Simulation summary

gas-phase reaction Si(OMe)3(OtBu) → Si(OMe)3 + OtBu by PBE0-D3(BJ) -> Si-O distance to the leaving ligand in the reactant 1.618 Å, total Wiberg-Mayer bond order to the leaving ligand 0.80, relaxed force constant of the bond that breaks 501 N/m, Bader charge on the leaving ligand in the reactant -0.81 e, electronic dissociation energy to unrelaxed fragments 521 kJ/mol
gas-phase reaction Si(OMe)3(OSiH3) → Si(OMe)3 + OSiH3 by PBE0-D3(BJ) -> Si-O distance to the leaving ligand in the reactant 1.622 Å, total Wiberg-Mayer bond order to the leaving ligand 0.76, relaxed force constant of the bond that breaks 496 N/m, Bader charge on the leaving ligand in the reactant -0.83 e, electronic dissociation energy to unrelaxed fragments 588 kJ/mol
the gas-phase reaction Si(NMe2)3(dmae) → Si(NMe2)3 + dmae, dmae: 2-dimethylaminoethoxo by PBE0-D3(BJ) -> Si-O distance to the leaving ligand in the reactant 1.646 Å, Si-N distance to the leaving ligand in the reactant 3.882 Å, total Wiberg-Mayer bond order to the leaving ligand 0.73, relaxed force constant of the bond that breaks 433 N/m, Bader charge on the leaving ligand in the reactant -0.83 e, electronic dissociation energy to unrelaxed fragments 515 kJ/mol
the gas-phase reaction Si(OMe)3(acac) → Si(OMe)2(acac) + OMe, acac: acetylacetonato by PBE0-D3(BJ) -> Si-O distance to the leaving ligand in the reactant 1.668 Å, total Wiberg-Mayer bond order to the leaving ligand 0.68, relaxed force constant of the bond that breaks 386 N/m, Bader charge on the leaving ligand in the reactant -0.82 e, electronic dissociation energy to unrelaxed fragments 504 kJ/mol
gas-phase reaction Si(OH)3 → Si(OH)2 + OH by PBE0-D3(BJ) -> Si-O distance to the leaving ligand in the reactant 1.640 Å, total Wiberg-Mayer bond order to the leaving ligand 0.84, relaxed force constant of the bond that breaks 463 N/m, Bader charge on the leaving ligand in the reactant -0.82 e, electronic dissociation energy to unrelaxed fragments 374 kJ/mol
the gas-phase reaction SiH2(OMe2) → SiH2 + Me2O by PBE0-D3(BJ) -> Si-O distance to the leaving ligand in the reactant 1.991 Å, total Wiberg-Mayer bond order to the leaving ligand 0.43, relaxed force constant of the bond that breaks 91 N/m, Bader charge on the leaving ligand in the reactant -0.01 e, electronic dissociation energy to unrelaxed fragments 104 kJ/mol